Simulation summary

[rev-vdW-DF2] bare CoSi2(111), ending in a Si-Co-Si trilayer, ordered monolayer of the carboxylic acid C19H38O2 (R-COOH → RCOO* + ½ H2, R = octadecyl), 5.47 molecules per nm², 2 per cell (remark: not checked against measurements): reaction energy per molecule (from the uncoated surface and the gas, negative if favourable) = -1.29 eV, reaction energy per area (from the uncoated surface and the gas, negative if favourable) = -7.1 eV/nm², work function of the uncoated surface = 5.30 eV
[BEEF-vdW on rev-vdW-DF2 geometries] adsorbate-free Au(111) surface, ordered monolayer of the phosphonic acid C11H23O3P (R-PO(OH)2 → RPO3H* + ½ H2, R = undec-10-enyl), 3.43 molecules per nm², 1 per cell (remark: not checked against measurements; without the herringbone reconstruction): reaction energy per molecule (from the uncoated surface and the gas, negative if favourable) = -0.70 eV, work function of the uncoated surface = 5.35 eV
[r2SCAN+rVV10 on rev-vdW-DF2 geometries] adsorbate-free Ta(110) surface, ordered monolayer of the sulfonic acid C4H10O3S (R-SO3H → RSO3* + ½ H2, R = butyl), 4.35 molecules per nm², 1 per cell (remark: not checked against measurements): reaction energy per molecule (from the uncoated surface and the gas, negative if favourable) = -2.98 eV, work function of the uncoated surface = 5.01 eV
[BEEF-vdW on rev-vdW-DF2 geometries] bare Ir(111), ordered monolayer of the phosphonic acid C6H2F5O3P (R-PO(OH)2 → RPO3H* + ½ H2, R = pentafluorophenyl), 3.14 molecules per nm², 2 per cell (remark: not checked against measurements; a thicker slab probably binds a little more strongly): reaction energy per molecule (from the uncoated surface and the gas, negative if favourable) = -1.02 eV
[r2SCAN+rVV10 on rev-vdW-DF2 geometries] H-passivated diamond(111) surface, with every outermost C atom capped by one H, ordered monolayer of the alkene C14H28 (C-H* + R-CH=CH2 → C-CH2CH2R*, R = dodecyl), 3.65 molecules per nm², 1 per cell (remark: not checked against measurements): reaction energy per molecule (from the uncoated surface and the gas, negative if favourable) = -1.29 eV
[r2SCAN+rVV10 on rev-vdW-DF2 geometries] adsorbate-free Ni(111) surface, ordered monolayer of the alcohol C4H10O (R-OH → RO* + ½ H2, R = butyl), 5.5 molecules per nm², 2 per cell (remark: not checked against measurements): reaction energy per molecule (from the uncoated surface and the gas, negative if favourable) = -1.06 eV, work function of the uncoated surface = 5.02 eV
[rev-vdW-DF2] adsorbate-free W(110) surface, ordered monolayer of the phosphonic acid C18H39O3P (R-PO(OH)2 → RPO3H* + ½ H2, R = octadecyl), 4.72 molecules per nm², 1 per cell (remark: not checked against measurements): reaction energy per molecule (from the uncoated surface and the gas, negative if favourable) = -4.30 eV, reaction energy per area (from the uncoated surface and the gas, negative if favourable) = -20.3 eV/nm², work function of the uncoated surface = 5.07 eV
[optB88-vdW on rev-vdW-DF2 geometries] uncoated θ-TaN(0001) whose outermost layer is Ta, ordered monolayer of the phosphonic acid C8H19O3P (R-PO(OH)2 → RPO3H* + ½ H2, R = octyl), 3.36 molecules per nm², 1 per cell (remark: not checked against measurements; the uncoated surface has a lower, rebuilt form; a packing that reacted further is lower, so the layer may not last): reaction energy per molecule (from the uncoated surface and the gas, negative if favourable) = -3.83 eV
[BEEF-vdW on rev-vdW-DF2 geometries] bare Ag(111), ordered monolayer of the sulfonic acid C8H18O3S (R-SO3H → RSO3* + ½ H2, R = octyl), 3.97 molecules per nm², 2 per cell (remark: not checked against measurements): reaction energy per molecule (from the uncoated surface and the gas, negative if favourable) = -1.09 eV, work function of the uncoated surface = 4.67 eV
[BEEF-vdW on rev-vdW-DF2 geometries] bare TiN(100), ordered monolayer of C6H6O (R-OH → RO* + ½ H2, R = phenyl), 3.74 molecules per nm², 1 per cell (remark: not checked against measurements): reaction energy per molecule (from the uncoated surface and the gas, negative if favourable) = -1.42 eV, work function of the uncoated surface = 3.15 eV
[BEEF-vdW on rev-vdW-DF2 geometries] bare tetragonal SrTiO3(001), TiO2-ended, ordered monolayer of the amine C12H27N (R-NH2 → RNH2*, R = dodecyl), 3.3 molecules per nm², 1 per cell (remark: not checked against measurements): reaction energy per molecule (from the uncoated surface and the gas, negative if favourable) = -1.70 eV
[rev-vdW-DF2] clean Cu2O(111) surface, ordered monolayer of the carboxylic acid C8H8O2 (R-COOH → RCOO* + H*, R = benzyl, H* on a surface anion), 3.23 molecules per nm², 1 per cell (remark: not checked against measurements; a non-stoichiometric surface may be more stable; protons moved, so the layer isn't quite the equation's product; includes a rearrangement of the surface): reaction energy per molecule (from the uncoated surface and the gas, negative if favourable) = -1.88 eV, reaction energy per area (from the uncoated surface and the gas, negative if favourable) = -6.1 eV/nm²